r2SCAN run on KGeI3 (space group Pm-3m) finished: me* = 0.08 m0
PET-OMat-S (machine-learned potential) run on hexagonal BiGaAu2Nd2 (space group P-6m2) (remark: without LO-TO splitting) finished: highest-frequency Γ mode without LO–TO splitting = 157 cm⁻¹